First-principles data

crystal & symmetry & case & method & remark & E$_{vac}$ − E$_F$ [eV] \\
\hline
CaZrSi$_2$ & - & film, in (010) orientation,, ≈8-Å-thick layer, indices in the ordered crystal's lattice basis & GGA-PBE & - & 3.62 \\
MnZnO2 & P-6m2 & (11-20) surface, 3.6 Å film & GGA-PBEsol & not the ground state & 3.51 \\
FeB4 & Pnnm & (010) surface, 10.5 Å film & DFT-LDA & doubtful & 5.96 \\
(010) Pt$_2$AuAg surface & C2/m, monoclinic & 7.0-Å-thick slab & WC & - & 4.65 \\
(100) Hf$_2$Al$_3$ surface & Fdd2, orthorhombic & 4.7-Å-thick slab & GGA-PBEsol & - & 4.42 \\
(11$\bar{2}$0) ZrNbC$_2$ surface & R$\bar{3}$m, rhombohedral & 4.8-Å-thick slab & GGA-PBEsol & - & 3.73 \\
SnNbVS$_6$ & Cm, monoclinic & two-dimensional structure, 1L nanosheet & DFT-LDA & doubtful & 6.06 \\
(11$\bar{2}$0) Pb$_2$SnSe$_3$ surface & P$\bar{3}$m1, trigonal & 6.4-Å-thick slab & r²SCAN+rVV10 & - & 4.07 \\